DFT results

Calculations on Co2N (Pnnm) with PBEsol+DMFT yield a largest lasting moment of a d shell in the paramagnet of 0.290 μB, a largest instantaneous moment of a d shell of 1.540 μB and a mass enhancement of the quasiparticles of 1.631.
Calculations on Nb4O5 (P42/nmc) (-1.6% biaxial strain in the (110) plane) with PBEsol+DMFT yield a largest lasting moment of a d shell in the paramagnet of 0.069 μB, a largest instantaneous moment of a d shell of 1.575 μB and a mass enhancement of the quasiparticles of 1.131.
Calculations on MnB2 (P6/mmm) with PBEsol+DMFT yield a largest lasting moment of a d shell in the paramagnet of 1.549 μB and a largest instantaneous moment of a d shell of 2.320 μB.
With PBEsol+DMFT, we obtain for KVF2Cl2 (P4/mmm) a largest lasting moment of a d shell in the paramagnet of 1.985 μB and a largest instantaneous moment of a d shell of 2.134 μB.